- a-InGaZnO4 obtained at a quenching rate of 3 K ps⁻¹, O atom (bonded to 2 In and 2 Zn; 3.59 Å from the defect) at interstitial H (charge -1; as a hydroxyl; nearest metals Zn at 2.3 Å, Zn at 2.5 Å, In at 2.6 Å, In at 2.6 Å and Ga at 3.0 Å): LAK on r²SCAN geometries (remark: such values missed their lab check; a learned potential made the glass; it may ionize in a larger cell; metals trap two of the electrons, and in HSE06 such forms are almost never as stable as charge +1) quadrupole coupling C_Q of ¹⁷O -2.97 MHz